According to PET-OMat-S (machine-learned potential), Fe2CoPtNi2 (P4mm) has a bulk modulus of 173 GPa.
At the r2SCAN meta-GGA level, Ir₃Rh₂ (#139) shows a volume of 14 Å³/atom.
At the r2SCAN+SOC level, CuLa₃S₇Sn (#173) (remark: doubtful: it includes the strain energy of another functional's geometry) shows a formation energy of -1.8 eV/atom.
At the rVV10 level, Re₃S₄Se₄Ti (#156) shows a formation energy of -0.4 eV/atom.